polar orthorhombic HfO2 (space group 29) with cation-site Mg at 3.12% and compensating O vacancies on 1.56% of the O sublattice, clamped to the polar phase's (001) plane at -2% biaxial strain, in its own lowest orientation, one quasi-random Hf31MgO63 cell
functional: r2SCAN+rVV10
mean Bader charge of Mg: 1.77 e
mean Bader charge of Hf: 2.73 e
mean Bader charge of O: -1.37 e

Mg:ZrO2 in the antipolar Pbca phase, 3.12 cation% Mg, with compensating V_O on 1.56% of O sites, clamped to the polar phase's (001) plane at +1% biaxial strain, in its own lowest orientation, one quasi-random Zr31MgO63 cell
functional: r2SCAN+rVV10
mean Bader charge of Mg: 1.77 e
mean Bader charge of Zr: 2.69 e
mean Bader charge of O: -1.35 e